r²SCAN+rVV10 gives a gain peak (mostly the O-H stretch of hydrogen-bonded OH bonded to Si; the higher in wavenumber of 2 such) in the infrared difference spectrum (after less before, reacting groups only, field normal to the surface, 20 cm-1 line width) of the step O-H* + SiMe3(OMe) → O-SiMe2(OMe)* + CH4 on amorphous SiO2 with 4.1 OH/nm² (supercell cross-section 1.5 nm²) (remark: such values missed their lab check in r2SCAN+rVV10; one small patch, and a learned potential made the glass; the product may have lower forms) a harmonic normal-mode frequency of 3476 cm^-1.